DFT results

According to GAM, rhombohedral ordered Ga<sub>0.2</sub>Al<sub>0.8</sub>As (R3m, #160) has a cell volume per atom of 24 Å^3/atom.
According to HISS, cubic OTiZr<sub>3</sub> (Pm-3m, #221) has a B<sub>0</sub> of 147 GPa.
At the PBEsol level, orthorhombic GeInLa<sub>2</sub> (Amm2, #38) shows a B<sub>0</sub> of 58 GPa.
According to OFR2, trigonal C<sub>2</sub>MoV<sub>3</sub> (P-3m1, #164) has an electronic density of states near the Fermi level (within about 0.4 eV) of 0.540 states/eV per atom and an alloy formation enthalpy from the P-3m1 parent compounds CV<sub>2</sub> and CMo<sub>2</sub> of -16.00 meV/atom.
According to HSE06, orthorhombic CaCuSnZn<sub>2</sub> (Fmm2, #42) has a cell volume per atom of 21 Å^3/atom.
At the PBEsol level, monoclinic Br<sub>2</sub>Cd<sub>3</sub>ClP (Pm, #6) (remark: doubtful) shows an average high-frequency dielectric constant of 4.763 and an isotropically averaged refractive index n(λ → ∞) of 2.182.
At the PET-MAD-S 1.6 (machine-learned potential) level, FrRb3Br4 (Cmmm) shows a B<sub>0</sub> of 11 GPa.
According to WC, stannite-type Ag<sub>2</sub>S<sub>4</sub>SnZn has a cell volume per atom of 23 Å^3/atom.
According to HSE12s, tetragonal AsS<sub>3</sub>Y<sub>4</sub> (I4/mmm, #139) has a calculated electronic band gap of 0.0 eV.
According to r2SCAN+SOC, full-Heusler Fe<sub>2</sub>MnSi (-0.75% strain applied along the [001] axis) has a calculated electronic band gap of 0.0 eV.
At the PET-MAD-S 1.6 (machine-learned potential) level, Cu₂InBTe₂Se₂ (P1, #1) shows a heat of formation of -0.2 eV per atom.
At the PBEsol level, tetragonal Pt<sub>3</sub>RhZn<sub>4</sub> (P4/mmm, #123) (applied [100]–[001] shear of +1.5%) shows an electronic density of states near the Fermi level (within about 0.2 eV) of 0.214 states/eV per atom, an energy relative to the unstrained structure of 1.071 meV/atom and a shear stress of 1.657 GPa.
According to r2SCAN, tetragonal MnS<sub>4</sub>SnTl<sub>2</sub> (I-42m, #121) has a conduction-band effective mass of 0.37 m_e.
According to LDA, tetragonal CaLa<sub>2</sub>Zn (P4mm, #99) has an electronic density of states near the Fermi level (within about 0.2 eV) of 1.221 states/eV per atom and a Fermi velocity averaged over the Fermi surface of 2.680 10⁵ m/s.
At the SevenNet-0 (machine-learned potential) level, Rb4SnP2 (R-3m) shows a B<sub>0</sub> of 12 GPa.
At the PET-MAD-S 1.6 (machine-learned potential) level, tetragonal C<sub>3</sub>GeSn<sub>4</sub> (I-42m, #121) shows a cell volume per atom of 19 Å^3/atom.